DFT results

formula  symmetry  method  V/N [Å^3/atom]
CaCu2GeTe4  I-42m, No. 121  GAM  33
B3GaAs4  P3m1, No. 156  PBEsol  16